First-principles data

Within transition-state theory on rev-vdW-DF2//r²SCAN+rVV10, the reaction SiH3CH3(g) → SiH2CH3* + H* (dissociative adsorption) at the two atoms of one dimer (bare Ge and bare Ge) on clean Ge-terminated Si(001)-(2×1) (three Ge layers) (2.36 nm² surface cell) (remark: r2SCAN+rVV10 missed its lab check on barriers) is found to have a log10(k/s⁻¹) from the adsorbed state at 800 °C of 9.5 and a log10(k/s⁻¹) from the adsorbed state at 1000 °C of 10.0. The etch step (*Si)GeCl3 → *SiCl + GeCl2(g) (GeCl2 leaving; once the site has reacted with 2 Cl2; Ge in place of the reacting Si atom) on Si(100)-(2×1) slab fully Cl-capped at the dimers, one Cl per dimer atom (1.18 nm² surface cell) was studied in transition-state theory on rev-vdW-DF2//r²SCAN+rVV10 (remark: r2SCAN+rVV10 missed its lab check on barriers; includes the strain of a crowded layer), where its log10 k (k in s⁻¹) at 25 °C, starting from an intermediate equals 8.4, its log10 k (k in s⁻¹) at 250 °C, starting from an intermediate equals 10.2 and its log10 k (k in s⁻¹) at 600 °C, starting from an intermediate equals 11.3. The reaction O-BCl2* + H2O + H2O → O-BCl(OH)* + HCl + H2O (co-reactant's ligand exchange; following O-H* + BCl3 → O-BCl2* + HCl; the grafted B is bonded to one O of the surface) on α-cristobalite SiO2(101) with 4.9 single silanols per nm² (1.63 nm² cell) was studied in transition-state theory on HSE06-D3(BJ)//r²SCAN+rVV10 (remark: r2SCAN+rVV10 missed its lab check on barriers; the products lie above the transition state), where its log10(k/s⁻¹) from the adsorbed state at 100 °C equals 9.3, its log10(k/s⁻¹) from the adsorbed state at 200 °C equals 10.1, its log10(k/s⁻¹) from the adsorbed state at 300 °C equals 10.6 and its log10(k/s⁻¹) from the adsorbed state at 400 °C equals 10.9. The etch step (*Ge)2(*GeH)GeH + H2O(g) + H2O(g) → (*Ge)(*GeH)GeH(OH) + *GeH + H2O(g) (H2O breaking the Ge-Ge back bond, with a second H2O as the proton's relay) on H-Ge(100) surface (2×1, 1 H on each dimer atom) (1.28 nm² surface cell) was studied in transition-state theory on HSE06-D3(BJ)//r²SCAN+rVV10 with a ωB97M-V cluster correction (remark: r2SCAN+rVV10 missed its lab check on barriers), where its log10(k/s⁻¹) for barrier crossing from the adsorbed state at 25 °C equals -24.6, its log10(k/s⁻¹) for barrier crossing from the adsorbed state at 250 °C equals -9.9 and its log10(k/s⁻¹) for barrier crossing from the adsorbed state at 600 °C equals -2.1. Within transition-state theory on RPBE//r²SCAN+rVV10, the reaction H* + H* → H2(g) (recombinative desorption) at two bonded surface atoms (Si-H and C-H) on 4H-SiC(11-20):H (1.07 nm² surface cell) (remark: r2SCAN+rVV10 missed its lab check on barriers) is found to have a common logarithm of the reaction rate constant over the barrier (s⁻¹) at T = 1100 °C of 1.7, a common logarithm of the reaction rate constant over the barrier (s⁻¹) at T = 1350 °C of 3.6 and a common logarithm of the reaction rate constant over the barrier (s⁻¹) at T = 1600 °C of 5.0. Within transition-state theory on HSE06-D3(BJ)//r²SCAN+rVV10, the reaction O-H* + AlH3(NEtMe2) → O-AlH2(NEtMe2)* + H2 (first ligand exchange) on hydroxylated α-Al2O3(0001), with 15.3 bridging OH per nm² (1.37 nm² cell) (remark: r2SCAN+rVV10 missed its lab check on barriers) is found to have a log10(k/s⁻¹) from the adsorbed state at 100 °C of 4.1, a log10(k/s⁻¹) from the adsorbed state at 200 °C of 5.9, a log10(k/s⁻¹) from the adsorbed state at 300 °C of 7.1 and a log10(k/s⁻¹) from the adsorbed state at 400 °C of 7.9. Within transition-state theory on rev-vdW-DF2//r²SCAN+rVV10, the reaction N-H* + SiH2(NEt2)2 → N-SiH(NEt2)2* + H2 (first ligand exchange) on β-Si3N4(0001) with 6.0 NH2 and 6.0 NH per nm² (1.50 nm² cell) (remark: r2SCAN+rVV10 missed its lab check on barriers) is found to have a log10(k/s⁻¹) from the adsorbed state at 100 °C of -5.2, a log10(k/s⁻¹) from the adsorbed state at 200 °C of -1.6, a log10(k/s⁻¹) from the adsorbed state at 300 °C of 0.8 and a log10(k/s⁻¹) from the adsorbed state at 400 °C of 2.4. The etch step *RuO2 + *O → RuO3(g) (the Ru is an adatom, and takes O from the terrace) on Ru(0001) with 1.0 O/nm² on the terrace (1.01 nm² surface cell) was studied in transition-state theory on r²SCAN+rVV10 (remark: not checked against measurements; a higher saddle may lie on the way; the products lie above the transition state), where its log10(k [s⁻¹]) of the activated step at 25 °C equals -7.0, its log10(k [s⁻¹]) of the activated step at 250 °C equals 1.7 and its log10(k [s⁻¹]) of the activated step at 600 °C equals 6.3.